Within r2SCAN+rVV10, the (10-10) CoIn6Bi2 surface (P-62m, #189) (13.8 Å film) is found to have a density of states within about 0.2 eV of the Fermi level of 0.538 states/eV per atom.
the (1 0 1) Cr8Rh surface (I4/mmm, #139) (10.8 Å film) was studied in GGA-PBEsol, where its work function equals 4.13 eV.
CsAgCdTe2 (I-4m2, #119) was studied in PET-OMAD-S (machine-learned potential), where its volume equals 32.3 Å³ per atom.
MgZrN2 (I41/amd, #141) was studied in GGA-PBEsol, where its volume equals 11.3 Å³ per atom.
Within HSE06 hybrid DFT, indium niobate (C2/m, #12) is found to have a calculated smallest direct gap of 5.476 eV.
Within GGA-PBEsol, the (0 1 0) ordered In0.8Ga0.2As0.8Sb0.2 surface (Cm, #8) (4.3 Å film) is found to have an electron affinity of 3.64 eV.
A substitutional Pd impurity (PdTi) in α-titanium (P63/mmc, #194) (1 in 36) was studied in BEEF-vdW, where its substitution energy equals -0.75 eV.
A neutral Si vacancy (VSi) in ordered ZnGe0.5Si0.5N2 (I-42m, #121) (40-atom cell, from the pure elements) was studied in HSE06 hybrid DFT, where its formation energy equals 10.92 eV.
Pb substituting for Si in Hf3Si2 (P4/mbm) (1 in 12) was studied in r2SCAN-L (remark: doubtful: it includes the strain energy of another functional's geometry), where its substitution energy equals 2.77 eV.
A Pt substitutional on Li (PtLi) in RbLiCrO4 (P63, #173) (1 in 6) was studied in DD-r2SCANH, where its calculated widest gap near the Fermi level equals 4.591 eV, its calculated gap between filled and empty levels equals 4.591 eV, its net spin moment of the cell equals 1 μB and its largest spin moment on one atom equals 0.946 μB.
A Nb substitutional on Ta (NbTa) in Ta6GaSb (Pm-3, #200) (1 in 24) was studied in HSE06 hybrid DFT (remark: doubtful: it includes the strain energy of another functional's geometry), where its substitution energy equals -0.20 eV.
Within HISS, Cd12SnSi11P18As6 (P1) is found to have a calculated widest gap near the Fermi level of 2.183 eV and a calculated gap between filled and empty levels of 2.183 eV.
Within MACE-MPA-0 (machine-learned potential), C substituting for O (site 1 of 4) in CaGa4O7 (C2/c) (1 in 14) is found to have a substitution energy of 7.18 eV.
the (1 0 0) Ni3Ge surface (I4/mmm, #139) (5.4 Å film) was studied in WC, where its calculated band gap equals 0.00 eV.
A Sb substitutional on Ni (SbNi) in spinel nickel germanate (1 in 8) was studied in r2SCAN+rVV10, where its net spin moment of the cell equals 13 μB and its largest spin moment on one atom equals 1.652 μB.
the (1 1 0) Pt5Cu surface (C2/m, #12) (10.7 Å film) was studied in HSEsol (remark: doubtful: it includes the strain energy of another functional's geometry), where its surface energy equals 2.15 J/m².
Within PET-OMat-S (machine-learned potential), TaHf2S4TeSe (Cm, #8) (remark: doubtful: it includes the strain energy of another functional's geometry) is found to have an energy of mixing from TaHf2S4Se2 and TaHf2S4Te2 in the Cm structure of 0.396 meV/atom.
Within r2SCAN meta-GGA, YCo2In (Pmma) is found to have a density of states within about 0.4 eV of the Fermi level of 0.691 states/eV per atom, a spin polarisation near the Fermi level of -33.24 % and a largest spin moment on one atom of 1.888 μB.
Within GGA-PBEsol, Y4CN (Imma, #74) is found to have a volume of 21.1 Å³ per atom.
SnGeSi7C3 (Cm) was studied in GGA-PBEsol, where its formation energy equals 0.36 eV per atom.
Within HSE06 hybrid DFT, Fr2TlTaO4 (Imm2, #44) is found to have a lattice constant a of 6.417 Å, a lattice constant b of 9.297 Å and a lattice constant c of 7.129 Å.
A P substitutional on Se (PSe) (3-fold site) in Sb3Se4 (R-3m, #166) (1 in 16) was studied in BEEF-vdW, where its density of states within about 0.4 eV of the Fermi level equals 0.337 states/eV per atom.
A neutral F vacancy in CsPbF3 (R3c) (30-atom cell) was studied in GGA-PBEsol, where its net spin moment of the cell equals 1 μB and its largest spin moment on one atom equals 0.067 μB.
the (1 0 0) Zn2InAl2 surface (I4/mmm, #139) (7.9 Å film) was studied in HSE06 hybrid DFT, where its work function equals 4.41 eV.
the (0 1 0) Cs2TiF4Cl2 surface (C2/m, #12) (3.4 Å film) was studied in GGA-PBEsol, where its ionization potential equals 6.82 eV.
ordered Zr0.5Ti1.5WSi2 (Amm2, #38) was studied in r2SCAN+rVV10 (remark: doubtful: it includes the strain energy of another functional's geometry), where its formation energy equals -0.70 eV per atom.
Within GGA-PBEsol, the (1 0 0) YbMgGe surface (Pnma, #62) (10.8 Å film) is found to have a work function of 2.37 eV.
ScTaS4 (P2/m, #10) was studied in vdW-DF, where its volume equals 23.0 Å³ per atom.
Ge2BiSb3Se8 (Pm, #6) was studied in r2SCAN+rVV10 (remark: doubtful: the gap is so narrow that the bands may be inverted), where its hole mass (harmonic mean over directions) equals 0.218 m_e.
the (10-10) Ru3PtGa4 surface (R-3m, #166) (6.1 Å film) was studied in GAM, where its calculated band gap equals 0.00 eV.
The (010) surface of Pb3SSe2 (P21/m) (8.5 Å film) was studied in HSE06 hybrid DFT, where its electron affinity equals 3.18 eV.
Within GGA-PBEsol, a neutral H vacancy (VH) in CsHF (C2/m, #12) (24-atom cell) is found to have a calculated widest gap near the Fermi level of 4.690 eV and a calculated gap between filled and empty levels of 0.119 eV.